cubic Ta$_4$C$_3$N (Pm$\bar{3}$m, cubic), point defect Va$_{\mathrm{C}}$[0], at the C-rich extreme by r²SCAN → unrelaxed E$_{form}$ 0.49 eV, change in total magnetic moment 0.0 Bohr magnetons
BiScTe3 (R3m), interstitial Te by r²SCAN+rVV10 with HSE06 band edges (remark: further charges may be stable) → PL band width W(300 K) for electron capture by the +1 state 0.25 eV
orthorhombic ordered Cd$_{0.5}$Zn$_{0.5}$S (Pmc2$_1$, orthorhombic), point defect Va$_{\mathrm{Zn}}$[0], at the Zn-rich extreme by r²SCAN → E$_{form}$ 4.44 eV
orthorhombic ZnSn$_2$O$_5$ (Cmcm, orthorhombic), point defect Li$_{\mathrm{Zn}}$, in the growth regime where the defect forms most readily by r²SCAN with HSE06 band edges → midgap formation energy 1.02 eV
monoclinic zirconium oxide, Va$_{\mathrm{O}}$-Mg$_{\mathrm{Zr}}$ complex by PBE0 → complex binding energy (isolated defects minus complex) for (Mg$_{\mathrm{Zr}}$-Va$_{\mathrm{O}}$)[0] from Mg$_{\mathrm{Zr}}$[2-] + Va$_{\mathrm{O}}$[2+] 1.55 eV, complex binding energy (isolated defects minus complex) for (Mg$_{\mathrm{Zr}}$-Va$_{\mathrm{O}}$)[-] from Mg$_{\mathrm{Zr}}$[2-] + Va$_{\mathrm{O}}$[+] 0.88 eV, complex binding energy (isolated defects minus complex) for (Mg$_{\mathrm{Zr}}$-Va$_{\mathrm{O}}$)[2-] from Mg$_{\mathrm{Zr}}$[2-] + Va$_{\mathrm{O}}$[0] 0.03 eV
rhombohedral IGZO (R3m, rhombohedral), point defect Ir$_{\mathrm{Zn}}$ by DD-RSH-CAM (remark: further charges may be stable) → zero-phonon line (ZPL) for electron capture at q = +3 2.54 eV, reorganisation energy λ for electron capture by a centre of charge +3 1.24 eV, mean phonon energy ħω for electron capture at q = +3 80 meV, lower bound on the Huang–Rhys factor S for electron capture in charge state +3 15.5, classical NMP barrier (e⁻ capture, initial charge state +3) 0.34 eV, PL peak position for radiative electron capture by the +3 charge state 1.29 eV
(100)-oriented monoclinic Mn$_3$Au$_{11}$ surface (C2/m, monoclinic), top layer 2 Au, then 2 Au and MnAu by r²SCAN → surface formation energy 1.21 J/m^2
garnet-type Ca$_3$In$_2$Si$_3$O$_{12}$, point defect Co$_{\mathrm{In}}$ by r²SCAN with HSE06 band edges (remark: further charges may be stable) → number of singly occupied orbitals in the +1 charge state 1, number of singly occupied orbitals in the -1 charge state 3
Gd$_{1.5}$Y$_{1.5}$GaO$_6$ (Cmc2$_1$, orthorhombic), disordered solid solution by r²SCAN → mixing energy per atom (ΔE$_{mix}$) 1.5 meV per atom, Ω (regular solution model) 0.020 eV per shared site, ρ$_{calc}$ 6.55 g/cm3, relative volume of mixing ΔV$_{mix}$/V$_{Vegard}$ 0.0 %
(101)-oriented monoclinic AgPd(SO$_4$)$_2$ surface (C2/m, monoclinic), top layer 4 O, then S, from the bulk band edges by r²SCAN → electron affinity χ 7.04 eV
tetragonal HgP$_2$ (P4$_3$2$_1$2, tetragonal), point defect Ge$_{\mathrm{P}}$, 8b (0.19, 0.71, 0.43) by r²SCAN with HSE06 band edges → PL band width W(300 K) for electron capture by the 0 state 0.22 eV
(10$\bar{1}$)-oriented monoclinic Cu$_2$RuO$_5$ surface (C2/m, monoclinic), top layer O, then O by r²SCAN → work function Φ 5.99 eV